DFT results

r2SCAN predicts that a gallium substitutional on platinum (GaPt) in NaPt3B [P6/mmm] (1 of 18 replaced) has a density of states within about 0.4 eV of the Fermi level of 0.244 states/eV per atom.
PBE predicts that Zn3Sb2P4 [P-43m] has a density of states within about 0.4 eV of the Fermi level of 0.222 states/eV per atom, a shear modulus (Hill average) of 6.45 GPa, a Young's modulus (Hill average) of 18.61 GPa, an elastic constant C11 of 74.64 GPa, an elastic constant C12 of 43.74 GPa and an elastic constant C44 of 3.26 GPa.
PBEsol predicts that a neutral potassium vacancy defect (VK) in KHg2 [Imma] (24-atom simulation cell) has a density of states within about 0.4 eV of the Fermi level of 0.463 states/eV per atom.
PBE gives B2NSb [P3m1] a density of states within about 0.4 eV of the Fermi level of 0.228 states/eV per atom and a highest zone-centre vibration of the computed cell of 923.7 cm⁻¹.
PBEsol predicts that a neutral yttrium vacancy defect (VY) in CaYPS [Pmmm] (-1.6% biaxial epitaxial strain on (100) (ordered-phase indexing), 32-atom simulation cell) has a density of states within about 0.4 eV of the Fermi level of 0.224 states/eV per atom.
PBEsol predicts that RuNiGe4 [R-3m] has a density of states within about 0.4 eV of the Fermi level of 0.459 states/eV per atom.
PBE+D3(BJ) gives MoVS3Te [P3m1] a density of states within about 0.4 eV of the Fermi level of 0.416 states/eV per atom, a spin polarisation near the Fermi level of -26.04 % and a largest spin moment on one atom of 0.569 μB.
PBEsol gives Ti3Ta3Al2C4 [P3m1] a density of states within about 0.4 eV of the Fermi level of 0.338 states/eV per atom.